Calculated properties

HSE06 predicts that H interstitial defect in a low-density amorphous InGaZnO4 network (5.24 g cm⁻³) (Fermi energy at EC, chemical potential set by ½H2) (remark: a learned potential made the glass; not checked against measurements) has a standard deviation over samples of the formation energy at the most stable site, charge +1 of 0.16 eV and a std. dev. over samples of E_form at the lowest-energy site (charge -1, hydride sites only at charge -1) of 0.23 eV.